First-principles data

We ran r2SCAN+rVV10 on Be₂(AsO₄)(OH)·2H₂O in P2₁/c, No. 14 and found that its largest phonon frequency in the Brillouin zone is 3763 cm-1, its highest zone-centre LO frequency is 3763 cm-1, its mean vibrational frequency is 894 cm-1, its equivalent Debye temperature for the first phonon frequency moment is 1716 K, its largest phonon band gap is 1413 cm-1 and its zero-point energy is 166.3 meV atom⁻¹.
We ran HSE on Al2 Mg2 S2 Se3 in P-3m1, No. 164 and found that its ε∞ is 5.06, its real part of the refractive index is 2.25, its birefringence is 0.083, its optical reflectivity at photon energies below Eg is 0.148 and its electronic polarizability αe is 27.1 Å³ per formula unit.
When ordered Cd₀.₅Zn₀.₅SiAs₂ in I-4, No. 82 is calculated with r²SCAN (remark: signs depend on the cell's orientation), the linear electrooptic coefficient r63 (electronic only) is -3.62 pm/V, the linear electrooptic coefficient r41 (electronic only) is -3.58 pm/V, the linear electrooptic coefficient r51 (electronic only) is 0.09 pm/V and the linear electrooptic coefficient r13 (electronic only) is 0.09 pm/V.
We ran HSE06 + spin-orbit coupling on free carriers (electrons) in Ag2 Ge1 S3 in Imm2, No. 44 and found that its S (900 K, doping 1e+18 cm⁻³) is -431 μV/K, its S (900 K, doping 1e+19 cm⁻³) is -297 μV/K and its S (900 K, doping 1e+20 cm⁻³) is -170 μV/K.
When H3 Na1 Ni1 in Pm-3m, No. 221 is calculated with r²SCAN, the average on-site IFC (Na) is 62 N/m, the average on-site IFC (Ni) is 198 N/m and the average on-site IFC (H) is 66 N/m.
We ran r2SCAN + spin-orbit coupling on free carriers (electrons) in strontium metaphosphate in P2₁/c, No. 14 and found that its S (900 K, doping 1e+18 cm⁻³) is -553 μV/K, its S (900 K, doping 1e+19 cm⁻³) is -356 μV/K and its S (900 K, doping 1e+20 cm⁻³) is -173 μV/K.
When Ag2 Mn3 O14 P4 in P-1, No. 2 is calculated with r2SCAN+U and HSE06, the total (electronic + ionic) dielectric constant is 8.8.
When copper germanium sulfide in Cmc2₁, No. 36 is calculated with r²SCAN, the atomic volume is 18.3 A^3/atom.
We ran r²SCAN on Ca1 Ge1 S2 in Pmc2₁, No. 26 and found that its largest phonon frequency in the Brillouin zone is 370 cm-1, its highest zone-centre LO frequency is 370 cm-1, its mean vibrational frequency is 184 cm-1, its equivalent Debye temperature for the first phonon frequency moment is 354 K, its largest phonon band gap is 21 cm-1 and its zero-point energy is 34.3 meV atom⁻¹.
We ran HSE06 + spin-orbit coupling on free carriers (electrons) in soddyite (U₂SiO₈·2H₂O) (remark: The electrons are so heavy that they may hop rather than move in bands, which the calculation assumes) and found that its maximum power factor per unit relaxation time (PF/τ) at 300 K is 5.0 ×10¹⁰ W/(m K² s), its maximum power factor per unit relaxation time (PF/τ) at 600 K is 5.6 ×10¹⁰ W/(m K² s) and its maximum power factor per unit relaxation time (PF/τ) at 900 K is 4.8 ×10¹⁰ W/(m K² s).
When Li4 P2 Sr1 in R-3m, No. 166 (at 600 K) is calculated with r²SCAN, the upper cut-off frequency enclosing 50% of the integrated spectral thermal conductivity κ(ω) is 61 cm-1 and the upper cut-off frequency enclosing 90% of the integrated spectral thermal conductivity κ(ω) is 218 cm-1.
We ran r²SCAN on TbBS3 in Pna21 (at 600 K) and found that its lattice component of thermal conductivity (κl) is 1.1 W/mK, its phonon thermal conductivity of the isotopically pure crystal is 1.1 W/mK, its lattice thermal conductivity at a grain size of 100 nm is 0.92 W/mK, its lattice component of thermal diffusivity is 0.55 mm²/s, its ρc_v is 2.01 MJ/(m³ K) and its heat-capacity-weighted phonon–phonon linewidth in per cent of frequency is 4.6.